DFT results

## ordered AlSb0.125As0.875 (F-43m), substitutional fluorine on the antimony site (F_Sb), ordered phase of the alloy, optimal growth conditions for incorporation, chemical potentials of -5.17 eV (F) and -0.54 eV (Sb) relative to their elemental references
r2SCAN with HSE06 band edges results
remark: not checked against measurements
formation energy at the VBM for charge state +2: 1.10 eV
formation energy at the VBM for charge state +1: 1.84 eV
formation energy at the VBM for charge state 0: 2.40 eV
formation energy with the Fermi level at midgap: 2.40 eV

## tetragonal perovskite BaTiO3, gold interstitial (Au_i), growth conditions chosen to minimise the dopant's formation energy, Au chemical potential 0 eV referenced to the element
r2SCAN with HSE06 band edges results
remark: the perfect host is probably unstable at 0 K; a lower state may be missing; not checked against measurements
formation energy at the VBM for charge state +3: -0.18 eV
formation energy at the VBM for charge state +2: 2.19 eV
formation energy at the VBM for charge state +1: 4.48 eV

## MgAl2O4 spinel, substitutional rhodium on the magnesium site (Rh_Mg), at the chemical-potential limit giving the lowest formation energy, Δμ(Rh) = 0 eV, Δμ(Mg) = -4.68 eV (elemental references)
r2SCAN with HSE06 band edges results
remark: not checked against measurements
formation energy at the VBM for charge state +2: -1.85 eV
formation energy at the VBM for charge state +1: -0.24 eV
formation energy at the VBM for charge state 0: 2.25 eV
formation energy at the VBM for charge state -1: 7.73 eV
formation energy at the VBM for charge state -2: 14.53 eV
formation energy with the Fermi level at midgap: 2.25 eV

## ordered Ga0.5Al0.5Sb (P-4m2), substitutional palladium on the gallium site (Pd_Ga), ordered phase of the alloy, optimal growth conditions for incorporation, chemical potentials of -1.36 eV (Pd) and -0.41 eV (Ga) relative to their elemental references
r2SCAN+rVV10 with HSE06 band edges results
remark: a lower state may be missing; not checked against measurements
formation energy at the VBM for charge state 0: 2.69 eV
formation energy at the VBM for charge state -1: 3.03 eV
formation energy with the Fermi level at midgap: 2.49 eV

## cubic Sc2O3 (Ia-3), Si on O's site, in the growth that favours it most, with chemical potentials relative to the elements of 0 eV for Si and -5.27 eV for O
r2SCAN with HSE06 band edges results
remark: an unsure finite-size correction; not checked against measurements
formation energy at the VBM for charge state +6: -14.91 eV
formation energy at the VBM for charge state +5: -12.09 eV
formation energy at the VBM for charge state +4: -9.90 eV
formation energy with the Fermi level at midgap: 1.49 eV

## ordered AlSb0.75As0.25 (P-43m), substitutional phosphorus on the arsenic site (P_As), ordered phase of the alloy, optimal growth conditions for incorporation, chemical potentials of -0.98 eV (P) and -0.74 eV (As) relative to their elemental references
r2SCAN+rVV10 with HSE06 band edges results
remark: not checked against measurements
formation energy at the VBM for charge state 0: 0.20 eV
formation energy with the Fermi level at midgap: 0.20 eV

## Zn2SnO4 (P4122), substitutional sodium on the zinc site (Na_Zn), 4a site, 6-fold coordinated by O, average neighbour distance 2.12 Å, at the chemical potentials giving the lowest formation energy, μ_Na = -2.42 eV and μ_Zn = -2.18 eV referenced to the elements
r2SCAN with HSE06 band edges + a polaron self-interaction correction results
remark: not checked against measurements
formation energy at the VBM for charge state 0: 2.15 eV

## luzonite-type Ga0.75Al0.25As, substitutional indium on the gallium site (In_Ga), ordered phase of the alloy, optimal growth conditions for incorporation, chemical potentials of 0 eV (In) and -0.13 eV (Ga) relative to their elemental references
r2SCAN with HSE06 band edges results
remark: not checked against measurements
formation energy at the VBM for charge state 0: 0.15 eV
formation energy with the Fermi level at midgap: 0.15 eV

## Si2ON2 (Cmc21), substitutional phosphorus on the silicon site (P_Si), at the chemical-potential limit giving the lowest formation energy, Δμ(P) = 0 eV, Δμ(Si) = -1.69 eV (elemental references)
r2SCAN with HSE06 band edges results
remark: an unsure finite-size correction; not checked against measurements
formation energy at the VBM for charge state -3: 19.28 eV

## InAl3As4 (P-43m), Ti on Al's site, an ordered alloy, in the growth that favours it most, with chemical potentials relative to the elements of -1.36 eV for Ti and -0.47 eV for Al
r2SCAN with HSE06 band edges results
remark: the defect may not keep this charge in a larger cell; not checked against measurements
formation energy at the VBM for charge state -2: 6.02 eV

## cristobalite-like GeSe2 (I-42d), substitutional tin on the selenium site (Sn_Se), at the chemical-potential limit giving the lowest formation energy, Δμ(Sn) = -0.54 eV, Δμ(Se) = -0.42 eV (elemental references)
r2SCAN+rVV10 with HSE06 band edges results
remark: not converged with the cell's size; not checked against measurements
formation energy at the VBM for charge state +1: 0.71 eV

## Ga3AlP4 (P-43m), Si on Ga's site, an ordered alloy, in the growth that favours it most, with chemical potentials relative to the elements of 0 eV for Si and -0.69 eV for Ga
r2SCAN with HSE06 band edges results
remark: not checked against measurements
formation energy at the VBM for charge state +1: -0.97 eV
formation energy at the VBM for charge state -1: 3.74 eV
formation energy with the Fermi level at midgap: 0.17 eV

## ordered ZnSe0.25S0.75 (P-43m), substitutional rhodium on the zinc site (Rh_Zn), ordered phase of the alloy, optimal growth conditions for incorporation, chemical potentials of -0.14 eV (Rh) and -0.94 eV (Zn) relative to their elemental references
r2SCAN with HSE06 band edges results
remark: the defect may not keep this charge in a larger cell; an unsure finite-size correction; not checked against measurements
formation energy at the VBM for charge state +3: 1.33 eV

## ordered Ga0.875Al0.125As (F-43m), substitutional carbon on the aluminum site (C_Al), ordered phase of the alloy, optimal growth conditions for incorporation, chemical potentials of 0 eV (C) and -1.25 eV (Al) relative to their elemental references
r2SCAN with HSE06 band edges results
remark: the defect may not keep this charge in a larger cell; not checked against measurements
formation energy at the VBM for charge state -2: 7.50 eV

## Si2CN4 (Aea2), Co on Si's site, with chemical potentials relative to the elements of 0 eV for Co and -2.98 eV for Si
r2SCAN with HSE06 band edges results
remark: the host itself is unstable; the chemical potentials are unsure; not checked against measurements
formation energy at the VBM for charge state +1: 2.17 eV
formation energy at the VBM for charge state 0: 2.73 eV
formation energy at the VBM for charge state -1: 4.31 eV
formation energy at the VBM for charge state -2: 7.53 eV
formation energy with the Fermi level at midgap: 1.42 eV

## sphalerite (ZnS), molybdenum interstitial (Mo_i), growth conditions chosen to minimise the dopant's formation energy, Mo chemical potential 0 eV referenced to the element
r2SCAN with HSE06 band edges results
remark: a lower state may be missing; an unsure finite-size correction; not checked against measurements
formation energy at the VBM for charge state +4: 1.06 eV
formation energy at the VBM for charge state +3: 0.20 eV

## ordered In0.25Al0.75P (P-43m), substitutional iridium on the indium site (Ir_In), ordered phase of the alloy, optimal growth conditions for incorporation, chemical potentials of -1.21 eV (Ir) and -0.12 eV (In) relative to their elemental references
r2SCAN with HSE06 band edges results
remark: an unsure finite-size correction; not checked against measurements
formation energy at the VBM for charge state -3: 10.06 eV

## rhombohedral AlF3, substitutional cobalt on the aluminum site (Co_Al), at the chemical-potential limit giving the lowest formation energy, Δμ(Co) = -3.11 eV, Δμ(Al) = -9.88 eV (elemental references)
r2SCAN with HSE06 band edges results
remark: not checked against measurements
formation energy at the VBM for charge state +1: -1.45 eV
formation energy at the VBM for charge state 0: 0.40 eV
formation energy at the VBM for charge state -1: 5.56 eV
formation energy with the Fermi level at midgap: 0.30 eV

## MgZnSe2 (P-4m2), Ag on Mg's site, an ordered alloy, in the growth that favours it most, with chemical potentials relative to the elements of -0.15 eV for Ag and -2.88 eV for Mg
r2SCAN+rVV10 with HSE06 band edges + a polaron self-interaction correction results
remark: not checked against measurements
formation energy at the VBM for charge state 0: 0.73 eV

## InAlP2 (P-4m2), Br on P's site, in the growth that favours it most, with chemical potentials relative to the elements of -1.55 eV for Br and -0.76 eV for P
r2SCAN with HSE06 band edges results
remark: not checked against measurements
formation energy at the VBM for charge state +2: -0.33 eV
formation energy at the VBM for charge state 0: 2.76 eV
formation energy with the Fermi level at midgap: 1.94 eV